Calculated properties

Compound, Case, Method, Remark, Result
Si0.5Ge0.5(100)-(2×1) with one Cl per dimer atom, "etch step (*Ge)(*GeCl)(*Si)SiCl + Cl2(g) → (*Ge)(*Si)SiCl2 + *GeCl2 (Cl2 breaking the Si-Ge dimer bond), 1.22 nm² cell", HSE06-D3(BJ)//r2SCAN+rVV10 with a ωB97M-V cluster correction, not checked against measurements; one random arrangement of the alloy, adsorption energy before reaction (negative if bound) -0.19 eV; product energy with respect to the separated reactants -1.80 eV
amorphous oxide with a metal composition of In:Ga:Zn = 1:2:1, "Ga atom (bonded to 4 O; 2.86 Å from the defect) at an O vacancy (charge 0; the missing O was bonded to 1 In and 2 Ga; nearest metals Ga at 1.4 Å, In at 1.7 Å, Ga at 2.9 Å, Zn at 3.3 Å and Ga at 3.4 Å)", HSE06 on r2SCAN geometries, such values missed their lab check; a learned potential made the glass, ⁷¹Ga NMR quadrupolar coupling parameter C_Q 25.2 MHz
"substrate-free Hf0.5Zr0.5O2 film 6 cation layers thick, cut parallel to the (001) plane of the monoclinic P21/c crystal", "Hf and Zr in alternate planes, with 1 HF taken up on each face per 27 Å² cell", r2SCAN+rVV10, not checked against measurements; sensitive to the arrangement of H, "avg. cation Bader charge, cation layer no. 1 from higher-vacuum-level surface 2.66 e; avg. cation Bader charge, cation layer no. 2 from higher-vacuum-level surface 2.66 e; avg. cation Bader charge, cation layer no. 3 from higher-vacuum-level surface 2.66 e; avg. cation Bader charge, cation layer no. 4 from higher-vacuum-level surface 2.66 e; avg. cation Bader charge, cation layer no. 5 from higher-vacuum-level surface 2.66 e; avg. cation Bader charge, cation layer no. 6 from higher-vacuum-level surface 2.66 e"
pristine molybdenum (110) substrate, "N atom (bonded to 2 C and Ti) of intact adsorbed Ti(NMe2)4, coverage 0.89 per nm²", r2SCAN ΔSCF on r2SCAN+rVV10 geometries, "its lab check passed, but had no case like this; the hole is probably overscreened in this small cell; a charge-transfer final state, so the main line may lie higher", N 1s core-electron binding energy (CEBE) from E_F on a scale anchored to one measured line 398.02 eV
scission of surface-bound CHCHO into surface-bound HCO and CH on Ir(211), -, r2SCAN+rVV10//rev-vdW-DF2, the same calculation in rev-vdW-DF2 missed its lab check, E_a from the adsorbed reactant 1.02 eV
tetragonal magnesium difluoride, Cl_F, DD-RSH-CAM, -, "Cl–F nearest-neighbour bond length for charge +2 1.58 Å; distance of the Cl atom from the lattice site, charge +2 0.85 Å; Cl–Mg nearest-neighbour bond length for charge +1 2.36 Å; distance of the Cl atom from the lattice site, charge +1 0.10 Å; Cl–Mg nearest-neighbour bond length for charge 0 2.26 Å; distance of the Cl atom from the lattice site, charge 0 0.11 Å"
isolated tin atom on a free-standing hexagonal BN monolayer with a divacancy, -, rev-vdW-DF2 on r2SCAN+rVV10 geometries, not checked against measurements; leaving the opening costs more, energy barrier for passing through the monolayer from the landing site 1.44 eV
"otherwise H-covered Ge(001)-2×1, with its top layer of Si", "band of the Si-Cl stretch of Cl bonded to Si (one mode per cell) at the reacting site before the step Cl* + H* → HCl(g) (with both atoms from the first of two neighbouring top atoms that aren't dimerised (SiH-Cl and SiH-H); each site atom also has an outer H), 2.6 nm² cell", rev-vdW-DF2, not checked against measurements, IR intensity per cell with the field normal to the surface 23 km/mol
alpha-aluminum(III) oxide, "Br_O, net spin 1 μB at charge 0 and 0 μB at charge -1", HISS, one charge is never the lowest (negative U); such values missed their lab check, "Franck–Condon relaxation energy in charge state 0 after a vertical transition from charge state -1 2.05 eV; Huang–Rhys factor in charge state 0, starting from the geometry of charge state -1 35; effective phonon energy ħΩ in charge state 0, along the 0/-1 configuration coordinate 53 meV; Franck–Condon relaxation energy in charge state -1 after a vertical transition from charge state 0 1.86 eV; Huang–Rhys factor in charge state -1, starting from the geometry of charge state 0 29; effective phonon energy ħΩ in charge state -1, along the 0/-1 configuration coordinate 58 meV"
amorphous oxide with a metal composition of In:Ga:Zn = 3:1:2, "O atom (bonded to 2 In and 1 Ga; 3.06 Å from the defect) at an O vacancy holding two H (charge +2; as one H on metal and a hydroxyl; the missing O was bonded to 2 In and 1 Ga; nearest metals In at 2.1 Å, In at 2.4 Å, Ga at 2.4 Å, Ga at 3.2 Å and Zn at 3.5 Å)", r2SCAN, such values missed their lab check; a learned potential made the glass, ¹⁷O QCC (C_Q) 5.63 MHz; η (EFG) 0.47
wurtzite AlN containing 8.33 at.% lanthanum relative to total cations, "stress-free, one quasi-random Al44La4N48 cell", LDA, the same calculation in r2SCAN+rVV10 missed its lab check, thickness-mode electromechanical coupling coefficient kt² 7.6 %
organosilicate glass (SiCOH) with one methyl group to each Si (modelled as Si22C22O33H66), "reaction Si-CH3 + HF → Si-F + CH4 of one molecule with one Si-CH3 bond, at one 1.84 Å bond picked as typical, with the attacked Si bonded to 3 O and 1 C, and the leaving C to 3 H and 1 Si at angles of 110°, 111° and 112° to the bond, in the product", r2SCAN+rVV10, the glass is a bond-switching model, net atomic charge on the attacked Si (Bader) 3.28 e; atoms-in-molecules (AIM) net charge of the molecule's fluorine -0.85 e
"Al,Ce-codoped t-Hf0.5Zr0.5O2 (P42/nmc) with 6.25% Al and 3.12% Ce on the cation sublattice and 1.56% of O sites vacant for charge compensation", "stress-free, one quasi-random Zr15Hf14Al2CeO63 cell", r2SCAN, "not checked against measurements; the tetragonal cell is distorted, and is tetragonal only on average", calculated E_gap (counting any defect levels) 2.4 eV
aqueous [Co(H2PO4)(H2O)5]⁺, "octahedral, quartet, ligand bound by 1 phosphoryl O, protonated at phosphoryl O ×2; ligand, in any protonation state: phosphate", ωB97M-V/SMD//B3LYP-D4 with 12 explicit outer waters, -, total IAO charge on the outer water molecules 0.41 e
"B(OH)2-OSi(OH)3 + H3O⁺ acid hydrolysis reaction in water (B-O cleavage, borosilicate glass cluster model)", "3 further explicit waters, etchant at 1 mol/L, associative path", ωB97M-V/SMD//B3LYP-D4, "this method missed its lab check; probably too high, as the hydronium must stay beside the bond", Gibbs free energy barrier at 25 °C (largest rise from the reactants or any preceding minimum) 75.5 kJ/mol; lg(k/s⁻¹) per bond from Eyring theory at 25 °C and c(etchant) = 1 mol/L -0.4; per-bond log_10(k_TST/L mol⁻¹ s⁻¹) at 25 °C in the dilute limit -0.4
"SiO2 (amorphous, 4.1 surface F per nm²)", "reacted MeCHO (inserted into a surface Si-O bond), coverage 0.69 per nm²", r2SCAN on r2SCAN+rVV10 geometries, "one small patch, and a learned potential made the glass; the surface is metastable, as it has a lower form; other products may be lower", ΔVL on adsorption with respect to the adsorbate-free substrate -0.27 eV